First-principles data

compound	symmetry	case	theory	remark	result
GaN	-	thin film exposing the (10-10) face, about 8 Å thick	PBE0@PBE	-	ionisation energy 6.91 eV
SnPtS2Se2	Pm	free-standing 2D crystal, 1 layer	r2SCAN+rVV10	doubtful	ionisation energy 5.72 eV
Mo3WPt6Au6	I4mm	-	EAM (force field)	-	bulk modulus K 173 GPa
ordered LiCl0.75Br0.25	R-3m	-	DFT-PBE	-	frequency of the lowest Γ-point optical mode (negative values denote imaginary frequencies) 57.89 cm⁻¹; relative permittivity ε_r (electronic contribution, averaged over directions) 3.083; polarization-averaged long-wavelength refractive index 1.756; birefringence (n_e − n_o) -0.009
Ca2BiNbO6	Amm2	La atom occupying a Ca lattice site (La(Ca)), 1 in 8	DFT-r2SCAN	-	M_tot per cell 1 Bohr magnetons; maximum site-projected spin moment 0.078 Bohr magnetons
gamma-GaSe	-	free-standing 2D crystal, 1 layer	r2SCAN+D3(BJ)	-	enthalpy of formation -0.63 eV/atom
Mo4S3Se2Te3	P3m1	Sb substituting for Se (site 2 of 2), 16.7% Sb	PBE+D3(BJ)	-	cell parameter a 3.310 Å; c 25.50 Å; average nearest-neighbor distance at the 3-coordinate dopant site 2.707 Å; volume change per atom -0.113 %
ordered Zn0.375Cd0.625S0.5Se0.25Te0.25	Cm	-	PET-MAD-S 1.6 (machine-learned potential)	-	bulk modulus K 53 GPa
CoNi2Si6	P-3m1	-	PET-OMat-S (machine-learned potential)	-	enthalpy of formation -0.41 eV/atom
RuNi2Si6 (001)	Immm	17.4 Å film	DFT-r2SCAN	-	theoretical energy gap 0.00 eV
thortveitite-type In2Ge2O7	-	N atom occupying an O lattice site (N(O)) (site 3 of 3), 1 in 21	DFT-r2SCAN	-	M_tot per cell 1 Bohr magnetons
MnP2SnSe4S2	-	free-standing 2D crystal	DFT-r2SCAN	-	hole effective mass m_h* harmonically averaged over directions 0.488 m_0; maximum site-projected spin moment 4.275 Bohr magnetons